Simulation summary

DD-PBE0 on HSE06 geometries predicts that substitutional Co (Co<sub>Si</sub>) in diamond cubic silicon (charge -2, spin 3/2, about Td symmetry, nucleus: Si with 4 Si at 2.35 to 2.36 Å, 7.71 Å from the atom with the most spin, mean of 12 alike) (remark: sensitive to the k-mesh; the isotropic part lacks core polarization) has a Si-29 contact hyperfine constant of -1.82 MHz and a ²⁹Si anisotropic HFCC A<sub>aniso</sub> (A∥ = A<sub>iso</sub> + 2A_aniso) of -0.32 MHz.